Task: estimate the WC result for ZrTaAlC (space group Cm).
Answer: electronic density of states near the Fermi level (within about 0.4 eV) 0.354 states/eV per atom

Task: estimate the WC result for WSi₅C₆ (space group #156).
Answer: electronic density of states near the Fermi level (within about 0.4 eV) 0.181 states/eV per atom

Q: What does PBEsol give for AgPt (space group #123) (3 + 3 superlattice)?
A: The electronic density of states near the Fermi level (within about 0.4 eV) is 0.812 states/eV per atom, the isotropically averaged Drude plasma energy is 5.901 eV, the unscreened plasma energy in the basal plane is 6.508 eV, the free-carrier plasma energy in the c direction is 4.445 eV, the direction-averaged ρλ is 8.604 10⁻¹⁶ Ω m² and the in-plane ρ_0 × λ (⊥ c) is 6.986 10⁻¹⁶ Ω m².

Q: What does PBEsol give for BaAu₅ (space group #191)?
A: The electronic density of states near the Fermi level (within about 0.4 eV) is 0.407 states/eV per atom and the maximum phonon frequency at Γ (simulation cell) is 169.3 cm-1.

Task: estimate the HSE06 result for W₃S₈O (space group #65) (at 4 GPa).
Answer: electronic density of states near the Fermi level (within about 0.4 eV) 0.346 states/eV per atom

Task: estimate the AM05 result for Ti₃RuCd₂ (space group #123).
Answer: electronic density of states near the Fermi level (within about 0.4 eV) 0.992 states/eV per atom and largest local magnetic moment (spin contribution) 0.000 μB

Task: estimate the HSE06 result for VHfWC₃ (space group #164).
Answer: electronic density of states near the Fermi level (within about 0.4 eV) 0.312 states/eV per atom

Task: estimate the HSE12s result for TaMo5 (space group P2/m).
Answer: electronic density of states near the Fermi level (within about 0.4 eV) 0.404 states/eV per atom